[rev-vdW-DF2] the reaction Si2H6* → SiH3SiH2* + H* on Si-terminated TaSi2(10-12) precovered with 6.5 I per nm², 1.53 nm² cell (remark: not checked against measurements; the surface itself rearranges; an adsorbed state may be short-lived; the search may have missed a lower arrangement of the layer): ΔEr (each adsorbed species calculated separately) = 0.79 eV
[r²SCAN+rVV10] hexagonal wurtzite ZnO(0001) surface hydroxylated with 5.6 bridge-bonded OH per nm², reaction O-SnI3* + H2O → O-SnI2(OH)* + HI (co-reactant's ligand exchange; following O-H* + SnI4 → O-SnI3* + HI; the grafted Sn is bonded to two O of the surface; one surface proton has also moved), 1.08 nm² surface cell (remark: not checked against measurements; other bonds change too; the polar slab has an unscreened field): energy of reaction between isolated reactants and isolated products = 1.31 eV, reaction energy excluding product desorption (separated reactants to adsorbed products) = 0.84 eV, ΔE_des of the gaseous product = 0.47 eV
[PBE0-D3(BJ) on r²SCAN+rVV10 geometries] amorphous-phase Al2SiO5, reaction Si-O + HCl → Si-Cl + H-O of one molecule with one Si-O bond, one representative site, d(Si–O) = 1.63 Å, ∠Si–O–Si = 137°, attacked Si bound to 4 O, leaving O to 2 Si (remark: the same calculation in r2SCAN+rVV10 missed its lab check on reaction energies; a learned potential made the glass; other bonds change too; the search is unsure in glasses with a metal; includes a lasting rearrangement of the glass): reaction energy ΔE referenced to the isolated molecule and the bare glass, negative if favorable = 1.28 eV
[optB88-vdW//rev-vdW-DF2] reaction CHCHCCH(O)CH2CH2CCH* + O* → CHCHCCH(O)CH2CH2CC* + OH* on the Rh(100) surface (remark: not checked against measurements): ΔEr (each adsorbed species calculated separately) = -0.02 eV
[RPBE//r²SCAN+rVV10] β-Si3N4(0001) with 6.0 × 10¹⁴ NH2/cm² and 6.0 × 10¹⁴ NH/cm², etch step (*N)2Si(OH)2 + H2O(g) + H2O(g) → (*N)Si(OH)3 + *NH + H2O(g) (H2O breaking the Si-N back bond, with a second H2O as the proton's relay; once the site has reacted with 1 H2O; the site also has a dative bond to *NH2), 1.50 nm² surface cell (remark: not checked against measurements; includes the relief of any strain from the step before; other bonds change too): E(separated products) − E(separated reactants) = -1.07 eV, final-state energy relative to the separated reactants (products still adsorbed) = -1.44 eV
[r²SCAN+rVV10//rev-vdW-DF2] CNH2–H bond-breaking step CHNH2* → CNH2* + H* on Al-terminated D023-ZrAl3(110) (remark: not checked against measurements): ΔEr (each adsorbed species calculated separately) = 0.23 eV
[r²SCAN+rVV10//rev-vdW-DF2] reaction TaCp2(NH)* → TaCp(NH)* + (Cp)* on N-terminated ε-TaN(10-11) (remark: this method puts whole depositions too far uphill): ΔEr (each adsorbed species calculated separately) = -0.65 eV
[r²SCAN+rVV10] hydroxylated α-Al2O3(0001) surface bearing 5.1 terminal OH and 5.1 bridging OH per nm², reaction O-H* + AlCl3 → O-AlCl2* + HCl (first ligand exchange), 1.37 nm² supercell (remark: not checked against measurements): E(separated products) − E(separated reactants) = -1.49 eV
[r²SCAN+rVV10//rev-vdW-DF2] surface step BH2OC(CF3)(CHC(CF3)(O))* → BHOC(CF3)(CHC(CF3)(O))* + H* on the Ir(111) surface (remark: not checked against measurements; a bond is so stretched that an adsorbate may be little more than its pieces; a lower, chelated state may have been missed): ΔEr (each adsorbed species calculated separately) = -0.17 eV
[r²SCAN+rVV10//rev-vdW-DF2] H2O* + O* → 2 OH* on the Al-terminated NiAl(100) surface (remark: not checked against measurements): ΔEr (each adsorbed species calculated separately) = -1.22 eV
[optB88-vdW//rev-vdW-DF2] reaction Ti(CH3NCH2)(N(CH3)2)Cl2* → Ti(N(CH3)2)Cl2* + CH3NCH2* on Si/Ti-terminated Ti5Si3(0001) (remark: this method puts whole depositions too far uphill; the program warned about an electronic state): ΔEr (each adsorbed species calculated separately) = -0.98 eV
[rev-vdW-DF2//r²SCAN+rVV10] α-cristobalite SiO2(101) with 4.9 single Si-OH groups per nm², reaction O-Mn(iPr-amd)* + NH3 → O-Mn(NH2)* + HiPr-amd (co-reactant's ligand exchange; following O-H* + Mn(iPr-amd)2 → O-Mn(iPr-amd)* + HiPr-amd; the grafted Mn is bonded to one O and one OH of the surface; iPr-amd = N,N'-diisopropylacetamidinato), 1.63 nm² surface cell (remark: not checked against measurements; other bonds change too): energy of reaction between isolated reactants and isolated products = -0.11 eV
[RPBE//rev-vdW-DF2] reaction Mo((CH3)3CN)2(N(CH3)2)2* + H* → Mo((CH3)3CN)2(N(CH3)2)* + HN(CH3)2* on Si-terminated Mo5Si3(110) (remark: this method puts whole depositions too far uphill): ΔEr (each adsorbed species calculated separately) = 0.14 eV
[rev-vdW-DF2//r²SCAN+rVV10] Ru(10-10) with 6.5 Cl per nm² on its terrace, etch step *RuOCl + *Cl → RuOCl2(g) (the Ru is an adatom, and takes Cl from the terrace), 0.92 nm² cell (remark: not checked against measurements; its electronic state is in doubt; r2SCAN+rVV10's magnetism here may be an artefact): E_rxn to the adsorbed product state = 0.35 eV, reaction energy, final state the adsorbed product in its most stable form found = 0.22 eV
[HSE06-D3(BJ)//r²SCAN+rVV10] chlorine-passivated Si0.5Ge0.5(100)-2×1 surface with a single Cl bonded to every dimer atom, etch step (*Ge)SiCl3 + *Ge-Cl → *Ge + *Ge + SiCl4(g) (SiCl4 leaving, with a neighbour's Cl; once the site has reacted with 2 Cl2), at the Si that starts bonded to Cl at 2.07, Cl at 2.07, Cl at 2.08, Cl at 2.68 and Ge at 2.55 Å, whose 2.55 Å bond breaks, 1.22 nm² cell (remark: not checked against measurements; includes the strain of a crowded layer; may include the relief of strain in an etched pit; one random arrangement of the alloy): reaction energy with the products still on the surface, before desorption = -1.68 eV
[HSE06-D3(BJ)//r²SCAN+rVV10 with a ωB97M-V cluster correction] Ge(111), with one H on each top Ge atom, etch step (*Ge)SiHF2 + HF(g) + H2O(g) → *GeH + H2O(g) + SiHF3(g) (HF breaking the last Si-Ge back bond, with H2O as the proton's relay), 1.25 nm² cell (remark: not checked against measurements; other bonds change too): E(separated products) − E(separated reactants) = -1.24 eV, final-state energy relative to the separated reactants (products still adsorbed) = -1.63 eV, E_des (both gaseous products together) = 0.39 eV
[RPBE//rev-vdW-DF2] reaction Cu(CF3C(O)CC(CF3)O)(cod)* → Cu(cod)* + CF3C(O)CC(CF3)O* on Cu(111), cod: 1,5-cyclooctadiene (remark: this method puts whole depositions too far uphill): ΔEr (each adsorbed species calculated separately) = -0.39 eV
[r²SCAN+rVV10] Si(110), with one H on each top Si atom, etch step (*Si)SiF3 + HCl(g) → *SiH + SiClF3(g) (HCl breaking the last Si-Si back bond; once the site has reacted with 2 HF), 1.25 nm² cell (remark: not checked against measurements; may include the relief of strain in an etched pit): E(separated products) − E(separated reactants) = -2.04 eV, final-state energy relative to the separated reactants (products still adsorbed) = -2.32 eV, E_des of the gaseous product = 0.28 eV
[optB88-vdW//rev-vdW-DF2] reaction Si2H6* → SiH3SiH2* + H* on Si-terminated PtSi(011) (axes b < a < c) precovered with 3.8 CH3 per nm², surface cell area 1.58 nm² (remark: not checked against measurements): ΔEr (each adsorbed species calculated separately) = -1.22 eV
[optB88-vdW//rev-vdW-DF2] the reaction Sc(Me-amd)3* → Sc(CH3NC(CH3)NCH2)(Me-amd)2* + H* on Sc/Si-terminated ScSi(010) (axes c < a < b), Me-amd: N,N'-dimethylacetamidinate (remark: this method puts whole depositions too far uphill): ΔEr (each adsorbed species calculated separately) = -0.02 eV
[rev-vdW-DF2//r²SCAN+rVV10] aminated monoclinic HfO2(001), with 3.8 bridging NH2 and 3.8 bridging OH per nm², reaction N-H* + MoO2Cl2 → N-MoO2Cl* + HCl (first ligand exchange), 1.06 nm² surface cell (remark: not checked against measurements): E(separated products, best site found) − E(separated reactants) = -0.41 eV
[RPBE//rev-vdW-DF2] loss of one F atom from adsorbed SiF2CH3 to the Co/Si-terminated CoSi2(110) surface, leaving SiFCH3* and F* (remark: not checked against measurements): ΔEr (each adsorbed species calculated separately) = 0.28 eV
[rev-vdW-DF2] the reaction Cu(dmap)2* → Cu(dmap)* + dmap* on Al/Cu-terminated θ-CuAl2(101), dmap: 1-dimethylamino-2-propoxide (remark: this method puts whole depositions too far uphill; a bond is so stretched that an adsorbate may be little more than its pieces): ΔEr (each adsorbed species calculated separately) = -1.47 eV
[r²SCAN+rVV10] Mo(110) with a terrace F coverage of 8.0 nm⁻², etch step *MoF5 + *F → MoF6(g) (the Mo is an adatom, and takes F from the terrace), 1.12 nm² surface cell (remark: not checked against measurements; the product is barely a minimum): E_rxn to the adsorbed product state = 1.21 eV, energy change on desorption of the gaseous product = 3.54 eV
[rev-vdW-DF2 on r²SCAN+rVV10 geometries] amorphous-phase La2Si2O7, reaction Si-O + HBr → Si-Br + H-O of one molecule with one Si-O bond, min. found across such bonds (remark: the same calculation in r2SCAN+rVV10 missed its lab check on reaction energies; a learned potential made the glass; the search is unsure in glasses with a metal): reaction energy ΔE referenced to the isolated molecule and the bare glass, negative if favorable = -0.48 eV
[r²SCAN+rVV10] Nb(110) with a terrace F coverage of 0.8 nm⁻², etch step *NbF3 + *F → NbF4(g) (the Nb is an adatom, and takes F from the terrace), 1.23 nm² surface cell (remark: not checked against measurements): E_rxn to the adsorbed product state = 0.09 eV
[optB88-vdW//rev-vdW-DF2] the reaction Si2H6* + Cl* → SiH3SiH2* + HCl* on Si-terminated NbSi2(10-12) precovered with 9.1 Cl per nm², 1.53 nm² cell (remark: not checked against measurements; the surface itself rearranges; the layer rearranges into a lower form than its reference; an adsorbed state may be short-lived; it may split as it lands; the layer rearranges into a higher form than its reference, and a lower one may exist; the layer has a lower arrangement that the search missed; the search may have missed a lower arrangement of the layer; may include a further rebuilding of the surface): ΔEr (each adsorbed species calculated separately) = 1.48 eV
[r²SCAN on r²SCAN+rVV10 geometries] amorphous SiO_x (x = 1.5) in a supercell of composition Si44O66, reaction Si-O + HCl → Si-Cl + H-O of one molecule with one Si-O bond, one bond picked for low TS energy, r = 1.66 Å, attacked Si coordination: 3 O + 1 Si, leaving O coordination: 2 Si, angle at leaving atom: 121° (remark: the same calculation in r2SCAN+rVV10 missed its lab check on reaction energies; the glass is a bond-switching model): reaction energy ΔE referenced to the isolated molecule and the bare glass, negative if favorable = 0.52 eV
[optB88-vdW//rev-vdW-DF2] bond cleavage in adsorbed SiCl3 yielding SiCl2* + Cl* on the Mo/Si termination of tetragonal MoSi2(110) (remark: not checked against measurements): ΔEr (each adsorbed species calculated separately) = -0.20 eV
[RPBE//r²SCAN+rVV10] clean Si(001)-2×1 whose outermost atomic layer is As, reaction In (adatom) + As (top layer) → In (top layer) + As (adatom) (an adatom's exchange into the top layer), 2.36 nm² surface cell (remark: not checked against measurements): reaction energy (negative = exothermic) = 0.76 eV
[RPBE//rev-vdW-DF2] bond scission in SiF2* yielding SiF* + F* on Si-terminated HfSi(210) (axes chosen so that b < c < a) (remark: not checked against measurements): ΔEr (each adsorbed species calculated separately) = 0.00 eV
[optB88-vdW//rev-vdW-DF2] loss of one H atom from adsorbed CH3C(CH2)CH3 to the Ni(111) surface, leaving CH3C(CH)CH3* and H* (remark: not checked against measurements): ΔEr (each adsorbed species calculated separately) = 0.04 eV